First-principles data

Q: What does DFT-r2SCAN give for NbTa2CN2 [Pm, #6] (+2.25% strain along [010], no Poisson relaxation)?
A: The calculated bandgap is 0.00 eV.

Q: What does GW (G0W0 from PBE) give for wurtzite ZnO [P63mc] (-3% biaxial strain in the (0001) plane)?
A: The calculated bandgap is 1.92 eV.
When unstrained ZnO (hexagonal, P63mc) is measured, the band gap is 3.3 eV.

Q: What does BLYP give for Zr2SrBaO6 [P4/mmm, #123] (+1% biaxial strain parallel to (001))?
A: The calculated bandgap is 3.27 eV.

Task: estimate the DFT-PBEsol result for Sn5CuNi4 [P4/m, #83].
Answer: calculated bandgap 0.00 eV